Sc4BSe3 [Cmmm] by r2SCAN -> volume per atom 19.1 Å³ per atom
Ba$_3$Zn$_8$In$_3$ [Immm] by r2SCAN -> Re ε$_r$ at 633 nm wavelength -12, ε$_2$ at 633 nm 21